DFT results

Compound & Space group & System & Functional & Remark & Result \\
\hline
WSi2 & I4/mmm & C11b structure, under a constant hydrostatic pressure of 4 GPa, in shear on (110) along [1-11], other stresses relaxed, stress and strain counted from the hydrostatic state & DFT-r2SCAN & - & interatomic distance of the Si-Si neighbours stretched most by the load at 17.5% strain in shear 2.851 angstrom; interatomic distance of the Si-Si neighbours stretched most by the load at 21% strain in shear 2.901 angstrom; interatomic distance of the Si-Si neighbours stretched most by the load at 24.5% strain in shear 2.948 angstrom; interatomic distance of the Si-Si neighbours stretched most by the load at 28% strain in shear 2.990 angstrom \\
CoSi$_2$ & Fm$\bar{3}$m, cubic & fluorite lattice, [111] tensile loading under constant 8 GPa hydrostatic confinement, all other strains free to relax, stress and strain as increments from the hydrostatic preload & DFT-r2SCAN & the structure may change to another form before the highest stress; past the first instability in r2SCAN & separation of the neighboring silicon atoms pulled apart most under tensile loading to 25% strain 3.086 angstrom; separation of the neighboring silicon atoms pulled apart most under tensile loading to 27.5% strain 3.128 angstrom; separation of the neighboring silicon atoms pulled apart most under tensile loading to 30% strain 3.172 angstrom; separation of the neighboring silicon atoms pulled apart most under tensile loading to 32.5% strain 3.217 angstrom; separation of the neighboring silicon atoms pulled apart most under tensile loading to 35% strain 3.258 angstrom \\
Si & Fd$\bar{3}$m, cubic & isotropic in-plane tensile strain, (111) orientation, out-of-plane lattice spacing optimized & DFT-r2SCAN & - & interatomic distance of the Si-Si neighbours stretched most by the load at 22% biaxial strain 2.778 angstrom; interatomic distance of the Si-Si neighbours stretched most by the load at 24% biaxial strain 2.819 angstrom \\
MoSi2 & I4/mmm & C11b structure, in tension along [111], other stresses relaxed & DFT-r2SCAN & past the first instability in r2SCAN & separation of the neighboring silicon atoms pulled apart most under tensile loading to 12.5% strain 2.943 angstrom; separation of the neighboring silicon atoms pulled apart most under tensile loading to 15% strain 3.041 angstrom; separation of the neighboring silicon atoms pulled apart most under tensile loading to 16.3% strain 3.093 angstrom; separation of the neighboring silicon atoms pulled apart most under tensile loading to 16.9% strain 3.124 angstrom; separation of the neighboring silicon atoms pulled apart most under tensile loading to 17.5% strain 3.153 angstrom; separation of the neighboring silicon atoms pulled apart most under tensile loading to 18.1% strain 3.196 angstrom \\